{"formula": "ScTiN2", "sg": "P4/mmm", "case": "at 10 GPa", "xc": "PBEsol", "atomic volume [Å³/atom]": 10}